Crystal & System & Theory & P-In distance at the transition state (a bond that the reaction forms) [Å] & H-As distance at the transition state (a bond that the reaction forms) [Å] & P-H distance at the transition state (a bond that the reaction breaks) [Å] & Lower bound on the transition state's imaginary frequency [cm-1] \\
\hline
clean (001) surface of InAs in the β2(2×4) structure & reaction PH3(g) → PH2* + H* (dissociative adsorption; PH2 goes to the In atom and H to the As atom) at a threefold atom at the trench's edge and the dimer atom that it bears (bare In and bare As), surface supercell of 2.96 nm² & r²SCAN+rVV10 & 2.59 & 1.81 & 1.74 & 835 \\